First-principles data

Calculations on a (10-10) film of Mg2Eu (about 11 Å thick, with Ca for the outermost Eu) with BEEF-vdW yield a density of states within about 0.2 eV of the Fermi level of 0.952 states/eV per atom, a spin polarisation near the Fermi level of 11.80 % and a largest spin moment on one atom of 6.678 μB.

Calculations on Ag incorporated on the Zn sublattice (site 2 of 3) in Sr2AuZn4Sn3 (#21) (1 in every 12 substituted) with r2SCAN+rVV10 yield a substitution energy of 0.1 eV.

With HSE06, we obtain for Zr2CoGa3 (P63/mmc) a density of states within about 0.4 eV of the Fermi level of 0.668 states/eV per atom.

With r2SCAN+rVV10, we obtain for a (110) slab of ordered PdGe0.5Si0.5 (#99) (9.6 Å thick film) (remark: doubtful: it includes the strain energy of another functional's geometry) a surface energy of 1.0 J/m2.